aqueous [Pb(C2H5O7P2)(H2O)3]⁻, roughly square pyramidal, singlet, ligand bound by 2 phosphoryl O, protonated at alcohol O and phosphoryl O; ligand, in any protonation state: 1-hydroxyethane-1,1-diphosphonate
functional: B3LYP-D4/C-PCM with no outer waters
maximum harmonic vibrational wavenumber: 3816 cm-1

dangling bond on a germanium atom with two Ge and one O nearest neighbors, in the vicinity of the Al2O3/Ge(001) interface, 0.3 Å into the Ge from interface 2, the lower (001) face of Ge against Al2O3, total charge 0, reaction: Ge• + H2 → Ge-H + H
functional: DFT (r2SCAN)
remark: one path at one site in one model; an end point may not be fully relaxed; not checked against measurements
reaction energy referenced to isolated reactants, with the products fully separated: 1.76 eV